Within DFT-HSE06, a nickel atom occupying an aluminum lattice site (5-fold site) in Al3Zn4MgCa2 [C222] (site fraction 1/9) (remark: doubtful: it includes the strain energy of another functional's geometry) is found to have a substitution energy of 0.54 eV.
Co3Fe2Ge(10-10) [P-3m1] (film thickness 3.4 Å) was studied in DFT-PBEsol, where its surface energy per unit area equals 2.47 J/m2.
A neutral tin-on-rhodium antisite in SnPdRhHf [F-43m] (32 atoms/cell) was studied in DFT-HSE06, where its average DOS within approximately ±0.4 eV of the Fermi level equals 0.354 states/eV per atom.
Ni substituting for Rh in ScHfRhZn [F-43m] (1 in 8) was studied in DFT-HSE06 (remark: doubtful: it includes the strain energy of another functional's geometry), where its substitution energy equals 1.41 eV.
PdGeS2Te [C2/m] was studied in r2SCAN+rVV10, where its formation energy from the elements equals -0.37 eV per atom.
AlGaSrSe4 [P4/nbm] was studied in HSE12, where its calculated Eg (direct) equals 3.363 eV.
The neutral yttrium self-interstitial in PtYSi [Pnma] (supercell size: 24 atoms, reference: pure elements) was studied in DFT (LDA) (remark: doubtful: it includes the strain energy of another functional's geometry), where its E_form equals 3.43 eV.
VAgO3 [Im-3] was studied in DFT-r2SCAN (remark: doubtful: the average over energy may be far from the value at the Fermi level itself, and can even change the other way), where its average DOS within approximately ±0.4 eV of the Fermi level equals 0.336 states/eV per atom.
The neutral magnesium vacancy in NiPt2Mg [P4/mmm] (32 atoms/cell) was studied in HISS (remark: doubtful), where its total spin moment per cell equals 13.1 μ_B.
Within HSE12, the neutral tin vacancy in SnPdPtRh [Pmmm] (32 atoms/cell) is found to have an average DOS within approximately ±0.4 eV of the Fermi level of 0.612 states/eV per atom.
Co4B3 [C2/c] was studied in r2SCAN+rVV10, where its average DOS within approximately ±0.4 eV of the Fermi level equals 0.640 states/eV per atom, its spin polarisation in the vicinity of the Fermi level equals -43.71 % and its largest on-site spin moment equals 1.133 μ_B.
Within DFT-r2SCAN, the (100) surface of YNi2B2C [I4/mmm] (5.3 Å film) is found to have an electron work function of 4.04 eV.
Al7Ti8Ge [Imma] (long dopant–dopant distance) was studied in DFT (LDA) (remark: doubtful: it includes the strain energy of another functional's geometry), where its defect pairing energy (negative when pairing is favourable) equals 0.043 eV.
Within DFT-r2SCAN, B substituting for Si in CaZrSi2O7 [C2] (1 in 6) is found to have a lattice parameter along the a axis of 6.795 Å, a lattice constant b of 8.680 Å, a lattice parameter c of 4.654 Å, an average bond length at the dopant site (4 nearest neighbors) of 1.486 Å and a relative change in mean atomic volume of -1.736 %.
Within r2SCAN+rVV10+SOC, the (10-10) surface of YAuSi [P-62m] (12.0 Å film) is found to have an average DOS within approximately ±0.2 eV of the Fermi level of 0.290 states/eV per atom.
PtTeCl2 [P-1] was studied in GLLB-SC (remark: doubtful), where its directionally averaged hole effective mass (harmonic mean) equals 1.278 mₑ.
Within DFT-r2SCAN, a neutral F vacancy in K2AgCuF6 [I4/mmm] (30-atom cell) is found to have an average nearest-neighbor outward relaxation at the defect site of -0.106 Å and a largest displacement magnitude among host-lattice atoms of 0.247 Å.
Within M11, Pb5SnS3Te2Se [Cm] is found to have an energy at which optical absorption first reaches 10 per micrometre of 5.883 eV, an optical reflectance for 589 nm light of 22.09 %, a refractive index at a wavelength of 589 nm of 2.774, an extinction coefficient k at 589 nm of 0.000, a refractive index at a wavelength of 193 nm of 4.762 and an extinction coefficient k at 193 nm of 0.679.
Within DFT (LDA), a neutral Se vacancy (3-fold site) in a sheet of ScSe2 (36-atom cell) is found to have a conduction band minimum below the vacuum level of 4.55 eV.
Within PET-OMat-S (machine-learned potential), GaRh3 [Pm-3m] is found to have a lowest zone-center optical phonon frequency (negative if imaginary) of 131.3 cm-1.
Within r2SCANh, Ge2BiSb3Te8 [Pm] (remark: doubtful: it includes the strain energy of another functional's geometry) is found to have a formation energy referenced to the R-3m phases of GeBi2Te4 and GeSb2Te4 of 0.064 meV/atom.
A potassium atom occupying a lanthanum lattice site (next to 12 Ge) in IrLa2Ge3 [P6/mmm] (site fraction 1/8) was studied in DFT-r2SCAN, where its lattice parameter along the a axis equals 8.559 Å, its lattice parameter c equals 4.400 Å, its average bond length at the dopant site (12 nearest neighbors) equals 3.372 Å and its relative change in mean atomic volume equals 1.315 %.
A substitutional arsenic impurity in Si [Ia-3] (site fraction 1/64) was studied in DFT (LDA) (remark: doubtful: it includes the strain energy of another functional's geometry), where its substitution energy equals 0.32 eV.
A neutral Hf vacancy (site 2 of 3) in Hf5TiC2N4 [P-3m1] (36-atom cell, from the pure elements) was studied in DFT-r2SCAN, where its E_form equals 2.00 eV.
Within PBEsol+SOC, Mn6YGe6(10-11) [P6/mmm] (film thickness 3.9 Å) (remark: doubtful: it includes the strain energy of another functional's geometry) is found to have a surface energy per unit area of 1.90 J/m2.
Within r2SCAN+rVV10, the (110) surface of Rb3CrH6 [Fm-3m] (9.3 Å film) is found to have a largest on-site spin moment of 2.364 μ_B.
Ge substituting for As (site 3 of 5) in Ga7P2As5 [Cm] (1 in 10) was studied in PBEsol+D3, where its calculated widest gap in the density of states around EF equals 0.544 eV and its calculated HOMO-LUMO energy gap ΔEHL equals 0.000 eV.
A vanadium atom occupying a chromium lattice site in Cr3C2 [R-3c] (site fraction 1/24) was studied in DFT-PBEsol, where its average DOS within approximately ±0.4 eV of the Fermi level equals 1.019 states/eV per atom.
As measured, InAs (F-43m) has a surface energy of 0.43 J/m² (single crystal, (110) face, indentation). Within DFT-r2SCAN, InAs(001) [P42/mnm] (film thickness 6.5 Å) is found to have a surface energy per unit area of 0.57 J/m2.
PtAl3Cu2Ti4 [Amm2] was studied in DFT-PBEsol, where its magnetization M equals 0.10 μB/atom.
In the lab, SnHgCu2Te4 (tetragonal, I-42m) shows a density of 6.66 g/cm³ (directly measured, not X-ray). SnHgCu2Te4 [Fmm2] was studied in DFT-PBEsol, where its lattice parameter along the a axis equals 8.764 Å, its lattice constant b equals 8.779 Å, its lattice parameter c equals 12.25 Å, its ρ equals 6.741 g/cc, its mean nearest-neighbour distance equals 2.616 Å and its mean interatomic distance between mercury and its 4 nearest neighbouring atoms equals 2.821 Å.
CrLiGe2O6 [C2/c] was studied in PBEsol+SOC, where its magnetization M equals 0.30 μB/atom.